Simulation summary

Sc2ZnAl3 in P6_3/mmc, Sn(Zn) defect, 1 out of 6 by r2SCAN → lattice constant a 5.351 Å, lattice constant c 8.640 Å, mean distance from the doped site to its 6 nearest neighbours 2.803 Å, change in volume per atom 1.557 %
D03 Fe3Al, Mo(Al) defect, 1 out of 8 by WC (remark: doubtful) → density of states within about 0.4 eV of the Fermi level 1.000 states/eV per atom, spin polarisation near the Fermi level -27.19 %, net spin moment of the cell 46.06 μB, largest spin moment on one atom 2.453 μB
Au3Ag5 in I-4m2, (100) surface, 6.1 Å film by PBEsol → surface energy 1.2 J/m²
ScAuZnAl in F-43m by PET-MAD-S 1.6 (machine-learned potential) → lowest optical phonon at the zone centre (negative if imaginary) 95.36 cm⁻¹
SrRhBi in P2_1/m by optB86b-vdW (remark: doubtful: it includes the strain energy of another functional's geometry) → formation energy -0.5 eV per atom
ScRh6As4 in P-6m2, V(As)^{×} defect (6-fold site), pure-element reservoirs, 33-atom supercell by MS1 (remark: doubtful: it includes the strain energy of another functional's geometry) → formation energy 2.6 eV
Ca2Zn3Ge in Pmc2_1 by HSE06 → density of states within about 0.4 eV of the Fermi level 0.283 states/eV per atom
PdNiSb (110) surface in F-43m, 10.4 Å slab by WC → density of states within about 0.2 eV of the Fermi level 0.761 states/eV per atom
Tl3CdSb in P21/m by HSE06 → formation energy 0.1 eV per atom
PdSe6I2 in P-1, ultrathin sheet, number of layers: 3 by HSE06+D3 → cleavage energy 0.2 J/m²
SrNiGa3 in I4mm, B(i)^{×} defect, pure-element reservoirs, 25-atom supercell by PBEsol → formation energy 1.3 eV
Y2SSe2 in Immm, (010) surface, 8.4 Å film by PET-OMat-S (machine-learned potential) → surface energy 0.4 J/m²